DFT results

| Compound | Space group | Theory | Calculated band gap [eV] |
|---|---|---|---|
| orthorhombic magnesium zinc oxide (Mg4Zn3O7) | #65 | r2SCAN meta-GGA | 2.56 |